According to r²SCAN with HSE06 band edges, a tungsten disilicide/silicon(001) Schottky contact, with segregated Au (remark: this method failed its lab check) has an electron barrier of 0.84 eV and a hole barrier of 0.28 eV.
According to r²SCAN with HSE06 band edges, a TiRu/4H-SiC(000$\bar{1}$) Schottky contact (remark: this method failed its lab check) has an electron barrier of 1.59 eV and a hole barrier of 1.55 eV.
According to r²SCAN with HSE06 band edges, ZrIr2 on 6H-SiC(0001) (remark: this method failed its lab check) has an electron barrier of 1.43 eV and a hole barrier of 1.48 eV.
At the r²SCAN with HSE06 band edges level, a NbRh/zinc oxide (10$\bar{1}$0) Schottky contact (remark: this method failed its lab check) shows an electron barrier of -0.41 eV and a hole barrier of 2.91 eV.
According to r²SCAN+rVV10 with HSE06 band edges, Co2Si-type dinickel germanide (101) on rhombohedral IGZO(11$\bar{2}$0) (remark: this method failed a lab check: a barrier's change between two metals on one substrate) has an electron barrier of 0.17 eV and a hole barrier of 2.82 eV.
At the r²SCAN with HSE06 band edges level, a lanthanum tristannide/germanium(001) Schottky contact (remark: this method failed its lab check) shows an electron barrier of 0.36 eV and a hole barrier of 0.30 eV.
At the r²SCAN+rVV10 with HSE06 band edges level, orthorhombic Cu$_3$Sn(001) on trigonal MgBe$_2$N$_2$(10$\bar{1}$1) (remark: this method failed a lab check: a barrier's change between two metals on one substrate) shows an electron barrier of 3.64 eV and a hole barrier of 1.79 eV.
At the r²SCAN with HSE06 band edges level, a MoIr/InGaAs$_2$(001) Schottky contact (remark: this method failed its lab check) shows an electron barrier of -0.03 eV and a hole barrier of 0.55 eV.
At the r²SCAN+rVV10 with HSE06 band edges level, monolayer MoSSe (Se side down) on TaC(100) (remark: this method failed a lab check: a barrier's change between two contacts, against spectra) shows an electron barrier of 0.383 eV and a hole barrier of 1.565 eV.
According to r²SCAN+rVV10 with HSE06 band edges, cubic cobalt monosilicide (100) on tetragonal strontium hydride chloride (001) (remark: this method failed a lab check: a barrier's change between two metals on one substrate) has an electron barrier of 2.09 eV and a hole barrier of 2.95 eV.
According to r²SCAN+rVV10 with HSE06 band edges, delafossite PtCoO$_2$(01$\bar{1}$2) on B3 aluminum antimonide (110) (remark: this method failed a lab check: a barrier's change between two metals on one substrate) has an electron barrier of 0.78 eV and a hole barrier of 0.77 eV.
According to r²SCAN with hybrid band edges, Y$_{0.6}$B$_{0.4}$O$_{1.5}$ on top of 4H-SiC (remark: a learned potential made the glass; this method failed a lab check: barrier for electrons) has an electron barrier of 1.278 eV.
At the r²SCAN with HSE06 band edges level, a Lu$_3$Si$_5$/silicon(111) Schottky contact, with segregated S (remark: this method failed its lab check) shows an electron barrier of 0.20 eV and a hole barrier of 0.91 eV.
According to r²SCAN with HSE06 band edges, a Nb$_2$AlC/indium phosphide (001) Schottky contact (remark: this method failed its lab check) has an electron barrier of 0.16 eV and a hole barrier of 1.17 eV.
According to r²SCAN with HSE06 band edges, a niobium digermanide/InAlAs$_2$(110) Schottky contact (remark: this method failed a lab check: a barrier's change between two contacts on one III–V crystal; this method failed a lab check: a barrier's change between two nitrides or other such compounds on Si or Ge) has an electron barrier of 0.48 eV and a hole barrier of 0.88 eV.
According to r²SCAN with hybrid band edges, tantalum pentoxide on top of Ge$_7$Sn (remark: a learned potential made the glass; this method failed its lab check) has an electron barrier of 1.907 eV and a hole barrier of 3.753 eV.